Task: estimate the r2SCAN+rVV10 result for Mo6MnTe6 in C2/m, monoclinic.
Answer: formation energy -0.29 eV/atom